First-principles data

According to DFT-r2SCAN, B in place of Si at the interface of NiSi2(111) on Si(111), type A (1.95×10¹⁴ per cm²) (remark: the Fermi level reaches a band edge; a lone dopant may differ; an idealized interface; this method failed its lab check) has a change in the conduction-band Schottky barrier with dopant segregation (doped − undoped) of 0.24 eV.
According to DFT-r2SCAN, Re on top of O-terminated diamond(001) has an areal energy density of the interface of -0.40 J/m².
At the r²SCAN+rVV10 level, orthorhombic PdGe(111)/tetragonal Nb$_{5}$Se$_{4}$(110) shows an interface separation energy of 1.50 J/m², a shortest interatomic distance across the interface of 2.49 angstrom and a contact potential of 0.82 eV.
At the r²SCAN+rVV10 with dielectric-dependent hybrid r²SCAN band edges level, a film of tetragonal AlInAs$_{2}$(100) [zincblende (110)] on tetragonal CdGeAs$_{2}$(110) (remark: not checked against measurements) shows an E$_{v}$(film) - E$_{v}$(substrate) of -0.27 eV and an E$_{c}$(film) - E$_{c}$(substrate) of 0.87 eV.
At the r²SCAN with HSE06 band edges level, Mo2S3 on β-Ga2O3(100) (remark: this method failed its lab check) shows a Φ$_{Bn}$ of 2.23 eV and a Φ$_{Bp}$ of 1.95 eV.
According to r²SCAN with hybrid band edges, the AlO$_{1.09}$N$_{0.27}$/GaAs interface (remark: a learned potential made the glass; this method failed its lab check) has an E$_{c}$(insulator) - E$_{c}$(semiconductor) of 1.871 eV and an E$_{v}$(semiconductor) - E$_{v}$(insulator) of 2.823 eV.
At the r²SCAN+rVV10 level, rock-salt ThGe(100)/tetragonal AgInSe$_{2}$(110) (remark: this method failed a lab check: work of separation) shows an interface separation energy of 1.23 J/m².
According to r²SCAN+rVV10, Au(001)/Pd$_{2}$Si(10−11) (Fe2P structure) has a work of interfacial separation per unit area of 2.37 J/m², a work of adhesion (capped at twice the metal surface energy) of 2.37 J/m², a wetting angle of 46 deg and an interfacial separation of 1.68 angstrom.
According to r²SCAN+rVV10 with HSE06 band edges, a film of tetragonal BaWO$_{4}$(001) on orthorhombic ZnSb(100) has an E$_{v}$(film) - E$_{v}$(substrate) of -3.96 eV and an E$_{c}$(film) - E$_{c}$(substrate) of 1.59 eV.
According to r²SCAN+rVV10, face-centered cubic Al(110)/hexagonal Nb$_{3}$S$_{4}$(10-10) has an interface separation energy of 1.54 J/m², a shortest interatomic distance across the interface of 2.35 angstrom and a contact potential of 0.43 eV.
According to r²SCAN+rVV10 with HSE06 band edges, P-421c Pd4S(100) on R-3m KErS2(10-14) (remark: this method failed a lab check: a barrier's change between two metals on one substrate; 4f levels left out) has a Φ$_{Bn}$ of 1.42 eV and a Φ$_{Bp}$ of 1.78 eV.
According to a dielectric-dependent hybrid+SOC, the β-(Al$_{x}$Ga$_{1-x}$)$_{2}$O$_{3}$ (x = 0.125)/β-AlIn$_{x}$Ga$_{1-x}$O$_{3}$ (x = 0.25) heterojunction on β-Al$_{0.25}$Ga$_{1.75}$O$_{3}$(−201) (remark: this method failed a lab check: barrier for holes) has an E$_{v}$(first layer) - E$_{v}$(second layer) of 0.021 eV.
According to r²SCAN+rVV10, hexagonal Ti$_{2}$AlC(0001)/hexagonal BeO(10-10) has a shortest interatomic distance across the interface of 2.17 angstrom and a dipole-induced potential shift at the interface of 1.36 eV.
According to DFT-r2SCAN, WSi$_{2}$ on top of Si(111), with segregated Sr has an areal energy density of the interface of 1.53 J/m².
According to r²SCAN+rVV10, Bi(0001)/SrO(001) (rock salt structure) (remark: this method failed a lab check: a work of adhesion's change between two substrates) has a work of interfacial separation per unit area of 0.39 J/m² and a work of adhesion (capped at twice the metal surface energy) of 0.39 J/m².
At the r²SCAN+rVV10 level, Pm-3m RuAl(100) on F-43m CdTe(100) shows a shortest interatomic distance across the interface of 2.54 angstrom and a dipole-induced potential shift at the interface of 0.53 eV.
According to DFT-r2SCAN, WB$_{2}$ on top of diamond(111) has an areal energy density of the interface of 3.88 J/m².
According to r²SCAN+rVV10 with HSE06 band edges, a film of rhombohedral GaBO$_{3}$(10-11) on cubic GeTe(100) has an E$_{v}$(film) - E$_{v}$(substrate) of -4.74 eV and an E$_{c}$(film) - E$_{c}$(substrate) of 1.29 eV.
At the r²SCAN+rVV10 level, AgMg(110)/YB$_{2}$(10−11) (aluminium diboride structure) shows a work of interfacial separation per unit area of 1.81 J/m², a work of adhesion (capped at twice the metal surface energy) of 1.81 J/m², a wetting angle of 49 deg and an interfacial separation of 2.26 angstrom.
According to DFT-r2SCAN, the Al$_{0.6}$Ge$_{0.4}$O$_{1.7}$/GaN interface (remark: a learned potential made the glass) has a dielectric film density of 3.265 g/cm3 and an insulator's high-frequency relative permittivity ε$_{∞}$ of 2.612.
According to r²SCAN+rVV10, face-centered cubic Ac(100)/rhombohedral La$_{4}$Ti$_{3}$O$_{12}$(10-14) (remark: this method failed a lab check: work of separation) has an interface separation energy of 1.45 J/m².
According to r²SCAN+rVV10, Pnma Ir2Si(100) on P-4m2 AlInP2(100) [zincblende (110)] has a shortest interatomic distance across the interface of 2.29 angstrom and a dipole-induced potential shift at the interface of -0.36 eV.
According to DFT-r2SCAN, Ru on top of AlP(001) has an areal energy density of the interface of 1.28 J/m².
At the r²SCAN+rVV10 with HSE06 band edges level, orthorhombic NiSi(111)/cubic ZrO$_{2}$(111) (remark: this method failed a lab check: a barrier's change between two metals on one substrate) shows a Φ$_{Bn}$ of 1.01 eV and a Φ$_{Bp}$ of 3.98 eV.
According to r²SCAN+rVV10, Al(111)/WSi$_{2}$(101) (molybdenum disilicide structure) has a work of interfacial separation per unit area of 2.38 J/m², a work of adhesion (capped at twice the metal surface energy) of 2.06 J/m², a wetting angle of 0 deg and an interfacial separation of 1.95 angstrom.
At the DFT-r2SCAN level, FeB4 on In2AsP(001) shows an areal energy density of the interface of 2.01 J/m².
According to r²SCAN with HSE06 band edges, NbCr$_{2}$ on top of InP(001) (remark: this method failed its lab check) has a Φ$_{Bn}$ of 0.44 eV and a Φ$_{Bp}$ of 0.89 eV.
At the r²SCAN+rVV10 level, hexagonal Ti(10-11)/monoclinic BeP$_{2}$(110) shows a shortest interatomic distance across the interface of 2.32 angstrom and a dipole-induced potential shift at the interface of -0.98 eV.
At the r²SCAN+rVV10 level, cubic NiAl(110)/tetragonal Si$_{3}$Ge(112) [diamond structure (110)] shows a shortest interatomic distance across the interface of 2.24 angstrom and a dipole-induced potential shift at the interface of 0.16 eV.
At the r²SCAN+rVV10 level, α-CaF$_{2}$(110)/cubic Ir(110) (remark: this method missed its lab check) shows a static dielectric constant ε$_{⊥}$ of the film perpendicular to its plane of 6.93.
According to r²SCAN+rVV10, hexagonal BN(0001)/cubic TiC(100) (remark: this method missed its lab check) has an out-of-plane high-frequency dielectric constant of the film of 2.72.
According to DFT-r2SCAN, Zr$_{3}$Co on top of CdZnTe$_{2}$(001) has an areal energy density of the interface of -0.20 J/m².